1. amorphous Ta0.5Te0.5O2.25: r2SCAN with HSE06's shift (remark: a learned potential made the glass) calculated band gap energy by the Tauc method 3.95 eV, n (λ = 633 nm) 2.160